Relaxed structures from a DFT study of the reaction (O)2InMe* + H2O → (O)2In(OH)* + CH4 (co-reactant's ligand exchange; following O-H* + InMe3 → O-InMe2* + CH4 and then O-H* + O-InMe2* → (O)2InMe* + CH4; the grafted In is bonded to three O of the surface) on hydroxylated bixbyite In2O3(111), with 3.4 bridging OH per nm²

They can include metastable forms and reference structures, such as a clean host or a free molecule. Learned potentials proposed many of the starting structures, and made any amorphous part.

A slab (H11In49O79), relaxed in r2SCAN+rVV10 with the first 49 atoms held:
139
Lattice="14.3236 0 0 -7.1618 12.4046 0 0 0 25" pbc="T T F"
H 4.276 0.312 6.001
H 11.913 3.546 6
H 5.291 8.563 6
H 0.086 6.326 6.257
H -1.729 9.163 6.256
H 1.632 9.319 6.257
O 4.125 0.157 6.938
O 12.12 3.493 6.937
O 5.232 8.755 6.94
O -0.043 6.332 7.211
O 1.694 9.202 7.21
O -1.659 9.272 7.21
O 3.449 5.996 7.622
O -3.696 6.416 7.621
O 0.241 12.394 7.621
O 8.838 3.029 7.812
O 5.363 3.233 7.812
O 7.277 6.14 7.812
O 10.528 0.13 7.859
O 2.008 3.218 7.858
O 8.942 9.052 7.859
In -1.904 5.331 8.169
In 3.492 8.091 8.17
In -1.595 11.385 8.169
In 3.666 1.933 8.328
In 7.031 1.986 8.265
In 10.812 2.209 8.328
In 9.084 5.096 8.264
In 5.364 5.319 8.264
In 7 8.26 8.328
In -0.003 8.269 8.389
In 1.7 5.216 8.525
In -3.497 8.32 8.525
In 1.79 11.269 8.525
In 0.347 2.245 8.673
In -5.394 10.978 8.673
In 5.04 11.583 8.672
O 1.87 0.644 8.817
O 12.826 1.298 8.816
O 6.782 10.46 8.818
O -0.257 4.351 9.133
O 3.517 10.007 9.134
O -3.268 10.448 9.133
O 5.279 0.783 9.196
O 11.002 4.181 9.196
O 5.198 7.437 9.195
O -1.653 7.294 9.305
O 1.667 7.327 9.305
O -0.021 10.185 9.306
O 7.329 2.251 10.331
O 5.457 4.943 10.332
O 8.724 5.223 10.338
O 10.561 1.846 10.532
O 3.479 2.344 10.534
O 7.449 8.201 10.516
O 1.939 4.878 10.69
O -3.91 8.287 10.712
O 1.94 11.659 10.674
O -5.54 11.141 10.84
O 5.251 11.647 10.838
O 0.298 2.008 10.861
In 6.883 10.179 11.122
In 2.058 0.865 11.189
In 5.445 1.305 11.195
In 12.538 1.333 11.197
In 10.513 4.055 11.214
In 5.558 7.055 11.199
In 0.002 4.126 11.317
In -3.568 10.346 11.307
In 3.541 10.343 11.282
In 7.175 4.142 11.377
In 8.778 1.204 11.488
In 3.817 4.216 11.47
In 1.777 6.921 11.45
In 8.893 6.998 11.491
In -2.06 7.396 11.465
In 0.258 10.501 11.456
O -0.304 6.238 11.774
O 1.861 9.017 11.754
O -1.611 9.54 11.782
O 5.154 9.028 11.878
O -3.229 12.398 11.918
O -1.93 3.381 11.965
O 6.893 0.067 12.149
O 3.757 6.413 12.127
O 10.808 5.952 12.161
O 5.611 3.056 12.38
O 8.9 3.332 12.387
O 6.987 6.046 12.405
O 7.19 10.402 13.209
O 12.693 0.913 13.335
O 1.691 0.884 13.381
O 3.536 10.672 13.422
O 9.189 0.842 13.488
O 0.293 3.927 13.488
O 3.343 4.068 13.48
O 8.939 7.513 13.521
O -3.844 10.283 13.524
O 1.485 6.974 13.804
O -1.86 7.623 13.797
O 0.369 10.203 13.799
In 2.097 9.082 13.936
In -0.344 6.013 13.953
In 5.299 9.472 13.982
In -1.744 9.69 13.969
In 3.613 0.006 14.062
In -1.653 3.016 14.137
In 7.383 0.011 14.342
In 3.492 6.055 14.323
In 7.164 12.294 14.276
In 10.657 6.339 14.352
In 8.812 9.364 14.449
In 10.897 0.122 14.52
In 1.909 2.91 14.488
In 9.013 2.94 14.462
In 5.279 3.198 14.457
In 7.294 6.314 14.485
O 3.8 8.146 14.726
O -1.995 5.038 14.766
O -1.729 11.624 14.785
O 7.087 2.138 14.885
O 8.966 5.055 14.894
O 5.488 5.279 14.911
O 3.73 1.861 15.037
O 10.93 2.243 15.064
O 6.855 8.428 15.231
O 0.058 1.932 15.407
O 5.455 11.265 15.375
O 2.191 4.779 15.699
O -4.078 8.098 15.667
O -5.999 11.053 15.687
O 1.952 11.865 15.695
H -0.048 1.917 16.364
H 2.335 4.768 16.65
H -3.983 8.09 16.623
In 6.721 10.119 16.626
H 1.906 11.951 16.652
O 6.446 9.79 18.558
H 6.033 8.932 18.7

A slab (H11In49O79), relaxed in r2SCAN+rVV10 with the first 49 atoms held:
139
Lattice="14.3236 0 0 -7.1618 12.4046 0 0 0 25" pbc="T T F"
H 4.276 0.312 6.001
H 11.913 3.546 6
H 5.291 8.563 6
H 0.086 6.326 6.257
H -1.729 9.163 6.256
H 1.632 9.319 6.257
O 4.125 0.157 6.938
O 12.12 3.493 6.937
O 5.232 8.755 6.94
O -0.043 6.332 7.211
O 1.694 9.202 7.21
O -1.659 9.272 7.21
O 3.449 5.996 7.622
O -3.696 6.416 7.621
O 0.241 12.394 7.621
O 8.838 3.029 7.812
O 5.363 3.233 7.812
O 7.277 6.14 7.812
O 10.528 0.13 7.859
O 2.008 3.218 7.858
O 8.942 9.052 7.859
In -1.904 5.331 8.169
In 3.492 8.091 8.17
In -1.595 11.385 8.169
In 3.666 1.933 8.328
In 7.031 1.986 8.265
In 10.812 2.209 8.328
In 9.084 5.096 8.264
In 5.364 5.319 8.264
In 7 8.26 8.328
In -0.003 8.269 8.389
In 1.7 5.216 8.525
In -3.497 8.32 8.525
In 1.79 11.269 8.525
In 0.347 2.245 8.673
In -5.394 10.978 8.673
In 5.04 11.583 8.672
O 1.87 0.644 8.817
O 12.826 1.298 8.816
O 6.782 10.46 8.818
O -0.257 4.351 9.133
O 3.517 10.007 9.134
O -3.268 10.448 9.133
O 5.279 0.783 9.196
O 11.002 4.181 9.196
O 5.198 7.437 9.195
O -1.653 7.294 9.305
O 1.667 7.327 9.305
O -0.021 10.185 9.306
O 7.328 2.251 10.332
O 5.457 4.943 10.332
O 8.724 5.223 10.338
O 10.561 1.846 10.532
O 3.479 2.344 10.535
O 7.449 8.201 10.516
O 1.939 4.878 10.69
O -3.91 8.287 10.712
O 1.94 11.659 10.674
O -5.54 11.141 10.84
O 5.251 11.647 10.838
O 0.298 2.008 10.861
In 6.883 10.179 11.121
In 2.058 0.865 11.19
In 5.445 1.305 11.195
In 12.538 1.333 11.197
In 10.513 4.055 11.214
In 5.558 7.055 11.199
In 0.002 4.126 11.317
In -3.569 10.346 11.307
In 3.541 10.343 11.282
In 7.175 4.143 11.377
In 8.778 1.204 11.488
In 3.817 4.216 11.47
In 1.777 6.921 11.45
In 8.893 6.998 11.491
In -2.06 7.395 11.466
In 0.258 10.501 11.456
O -0.304 6.238 11.774
O 1.86 9.017 11.754
O -1.611 9.54 11.782
O 5.154 9.028 11.878
O -3.229 12.398 11.918
O -1.93 3.381 11.966
O 6.893 0.067 12.149
O 3.757 6.414 12.127
O 10.809 5.952 12.161
O 5.611 3.056 12.38
O 8.901 3.332 12.387
O 6.987 6.047 12.406
O 7.191 10.402 13.209
O 12.694 0.912 13.336
O 1.691 0.883 13.382
O 3.535 10.672 13.421
O 9.189 0.842 13.487
O 0.293 3.927 13.489
O 3.343 4.069 13.48
O 8.939 7.513 13.521
O -3.844 10.283 13.525
O 1.485 6.974 13.804
O -1.859 7.623 13.799
O 0.369 10.204 13.799
In 2.096 9.082 13.936
In -0.344 6.012 13.953
In 5.298 9.472 13.981
In -1.744 9.69 13.969
In 3.614 0.006 14.062
In -1.653 3.015 14.138
In 7.383 0.011 14.342
In 3.492 6.055 14.323
In 7.164 12.293 14.277
In 10.657 6.339 14.353
In 8.811 9.364 14.449
In 10.897 0.121 14.52
In 1.908 2.91 14.488
In 9.013 2.939 14.462
In 5.279 3.199 14.457
In 7.294 6.315 14.486
O 3.799 8.146 14.726
O -1.996 5.037 14.766
O -1.728 11.625 14.785
O 7.087 2.138 14.885
O 8.966 5.054 14.892
O 5.487 5.28 14.913
O 3.73 1.861 15.037
O 10.93 2.242 15.064
O 6.853 8.427 15.228
O 0.058 1.931 15.407
O 5.454 11.264 15.374
O 2.191 4.779 15.701
O -4.086 8.093 15.669
O -6.001 11.051 15.69
O 1.952 11.864 15.696
H -0.048 1.916 16.365
H -3.973 8.096 16.623
In 6.721 10.116 16.626
H 2.338 4.766 16.651
H 1.907 11.956 16.652
O 6.443 9.766 18.553
H 5.956 8.945 18.679

A slab (H11In49O79), relaxed in r2SCAN+rVV10 with the first 49 atoms held:
139
Lattice="14.3236 0 0 -7.1618 12.4046 0 0 0 25" pbc="T T F"
H 4.276 0.312 6.001
H 11.913 3.546 6
H 5.291 8.563 6
H 0.086 6.326 6.257
H -1.729 9.163 6.256
H 1.632 9.319 6.257
O 4.125 0.157 6.938
O 12.12 3.493 6.937
O 5.232 8.755 6.94
O -0.043 6.332 7.211
O 1.694 9.202 7.21
O -1.659 9.272 7.21
O 3.449 5.996 7.622
O -3.696 6.416 7.621
O 0.241 12.394 7.621
O 8.838 3.029 7.812
O 5.363 3.233 7.812
O 7.277 6.14 7.812
O 10.528 0.13 7.859
O 2.008 3.218 7.858
O 8.942 9.052 7.859
In -1.904 5.331 8.169
In 3.492 8.091 8.17
In -1.595 11.385 8.169
In 3.666 1.933 8.328
In 7.031 1.986 8.265
In 10.812 2.209 8.328
In 9.084 5.096 8.264
In 5.364 5.319 8.264
In 7 8.26 8.328
In -0.003 8.269 8.389
In 1.7 5.216 8.525
In -3.497 8.32 8.525
In 1.79 11.269 8.525
In 0.347 2.245 8.673
In -5.394 10.978 8.673
In 5.04 11.583 8.672
O 1.87 0.644 8.817
O 12.826 1.298 8.816
O 6.782 10.46 8.818
O -0.257 4.351 9.133
O 3.517 10.007 9.134
O -3.268 10.448 9.133
O 5.279 0.783 9.196
O 11.002 4.181 9.196
O 5.198 7.437 9.195
O -1.653 7.294 9.305
O 1.667 7.327 9.305
O -0.021 10.185 9.306
O 7.329 2.252 10.331
O 5.458 4.943 10.332
O 8.724 5.223 10.338
O 10.56 1.846 10.532
O 3.479 2.344 10.534
O 7.449 8.201 10.516
O 1.939 4.878 10.69
O -3.91 8.287 10.713
O 1.94 11.659 10.674
O -5.539 11.141 10.839
O 5.251 11.647 10.837
O 0.298 2.008 10.861
In 6.883 10.179 11.121
In 2.059 0.865 11.189
In 5.445 1.305 11.195
In 12.537 1.333 11.197
In 10.512 4.055 11.214
In 5.558 7.055 11.199
In 0.002 4.126 11.317
In -3.568 10.346 11.307
In 3.541 10.343 11.281
In 7.175 4.143 11.378
In 8.778 1.204 11.488
In 3.818 4.217 11.47
In 1.777 6.921 11.451
In 8.892 6.998 11.492
In -2.06 7.395 11.465
In 0.259 10.501 11.456
O -0.304 6.237 11.773
O 1.861 9.018 11.754
O -1.611 9.54 11.781
O 5.154 9.029 11.877
O -3.229 12.398 11.918
O -1.93 3.381 11.966
O 6.893 0.066 12.149
O 3.757 6.413 12.126
O 10.807 5.952 12.162
O 5.611 3.056 12.38
O 8.9 3.332 12.388
O 6.988 6.047 12.406
O 7.191 10.404 13.208
O 12.693 0.911 13.337
O 1.69 0.886 13.38
O 3.536 10.674 13.42
O 9.187 0.843 13.488
O 0.293 3.927 13.488
O 3.343 4.068 13.48
O 8.936 7.514 13.524
O -3.843 10.281 13.522
O 1.485 6.975 13.802
O -1.859 7.623 13.796
O 0.369 10.203 13.798
In 2.097 9.083 13.936
In -0.343 6.012 13.953
In 5.299 9.472 13.981
In -1.743 9.689 13.968
In 3.611 0.004 14.062
In -1.653 3.015 14.137
In 7.381 0.011 14.342
In 3.493 6.055 14.324
In 7.166 12.294 14.274
In 10.657 6.338 14.352
In 8.811 9.366 14.447
In 10.895 0.122 14.52
In 1.909 2.912 14.488
In 9.012 2.939 14.463
In 5.278 3.198 14.456
In 7.294 6.315 14.489
O 3.801 8.146 14.719
O -1.994 5.038 14.767
O -1.73 11.623 14.786
O 7.085 2.137 14.884
O 8.966 5.054 14.893
O 5.488 5.279 14.905
O 3.729 1.86 15.038
O 10.93 2.242 15.064
O 6.856 8.44 15.235
O 0.057 1.932 15.407
O 5.454 11.257 15.375
O 2.192 4.781 15.699
O -4.077 8.095 15.667
O -5.987 11.058 15.684
O 1.953 11.864 15.694
H -0.052 1.92 16.364
H 2.343 4.773 16.649
H -3.967 8.083 16.621
In 6.723 10.125 16.626
H 1.909 11.936 16.651
O 6.37 9.8 18.549
H 7.136 10.015 19.087
